First-principles data

Within DFT (r2SCAN), Y₃Al₂ in No. 136 is found to have a highest magnetic moment on any atom of 0.12 Bohr magnetons, a spontaneous magnetization of 0.00 T and an energy gain of the FM state over the most stable alternative spin configuration of -62 meV per magnetic atom. Within DD-RSH-CAM with spin-orbit coupling, RbNaTa₂O₆ in No. 123 is found to have a calculated band gap of 4.51 eV. BaRu₄Sn₆ in No. 121 was studied in r2SCAN+rVV10, calibrated, where its ¹¹⁹Sn isomer shift equals 1.97 mm/s. Within r2SCAN+rVV10, Cs2BiHgI6 in P21/c is found to have a mass density of 5.28 g cm⁻³, an energy relative to competing phases of 54 meV atom⁻¹, a cohesive energy (E_coh) of 2.32 eV per atom and a density of states at the Fermi level of 0.24 per eV per atom. cesium bismuthide (Cs₃Bi) in No. 194 (spin polarisation off) was studied in DFT (r2SCAN), where its formation enthalpy equals -0.49 eV per atom. HCFC-31 (CH₂ClF) in No. 4 was studied in rev-vdW-DF2, where its calculated band gap equals 5.92 eV. The (105) surface of HoFe2Si2 in I4/mmm was studied in DFT (r2SCAN), where its surface energy per unit area equals 1.90 J/m². DyAgSe₂ in No. 19 was studied in r2SCANh, where its formation enthalpy equals -1.48 eV per atom.